Simulation summary

substitutional Ni at the Al site of the Σ5 (310)[001] symmetric tilt grain boundary in CsCl-type RhAl, solute on the Al site 1.3 Å away from the interface plane, boundary area of 0.84 nm² per solute atom / r2SCAN (remark: not checked against measurements) / bulk-to-segregation-site energy difference for the solute, substitutional in bulk RhAl as reference (negative = exothermic segregation): -0.35 eV